DFT results

Cs2HgCd3Te5 [P-1] | r²SCAN | E_form -0.8 eV/atom
Hf2ReCu [Fm-3m] | r²SCAN | D_calc 14.68 g/cc | energy above the lowest-energy combination of other phases 10 meV atom⁻¹ | crystal binding energy relative to isolated atoms 6.34 eV/atom | DOS(E_F) 0.59 per eV per atom
CsScO2 [P21/c] | r2SCAN+rVV10 | E_form -2.9 eV/atom
In3SbTe2 [Immm], (105) surface | r2SCAN+rVV10 | workfunction 4.5 eV